## Sr2Al3InS8 (strontium aluminum indium sulfide) (space group Pm)
PBE results
E_mix (ref. SrIn2S4 and SrAl2S4, both Cccm): 10.54 meV per atom